* HTaO3 (R-3): RPBE (remark: doubtful) direction-averaged hole mass mh (harmonic mean) 2.005 m₀
* Ge₂HfSiN₄O₂ (P1, no. 1), +2% uniaxial strain parallel to [010]: PBEsol direction-averaged hole mass mh (harmonic mean) 2.935 m₀
* zirconium tetrachloride (P2/c, no. 13), uniaxial strain ∥ [100]: -3%, transverse dimensions constant: optB88-vdW (remark: doubtful) direction-averaged hole mass mh (harmonic mean) 1.458 m₀
* ordered In₀.₂₅Ga₀.₇₅Te₀.₂₅Se₀.₇₅ (P3m1, no. 156): r²SCAN+D4 direction-averaged hole mass mh (harmonic mean) 0.212 m₀
* ZrTi2S6 (P-3m1), on the lattice of ZrSn2S6: rev-vdW-DF2 direction-averaged hole mass mh (harmonic mean) 0.768 m₀
* ordered InGa₀.₅Al₀.₅O₃ (Cm, no. 8), -1% uniaxial strain parallel to [010]: PBEsol direction-averaged hole mass mh (harmonic mean) 2.696 m₀, strain energy 0.928 meV per atom, uniaxial stress (tension positive) -2.332 GPa
* ordered In₀.₂₅Ga₀.₇₅Te₀.₁₂₅Se₀.₈₇₅ (P3m1, no. 156), under +3.6% shear between [11̄00] and [0001]: LDA direction-averaged hole mass mh (harmonic mean) 0.126 m₀, strain energy 0.821 meV per atom, shear stress 0.254 GPa
* O3-sodium cobalt oxide (R3̄m, no. 166), P = 15 GPa: PBE direction-averaged hole mass mh (harmonic mean) 3.497 m₀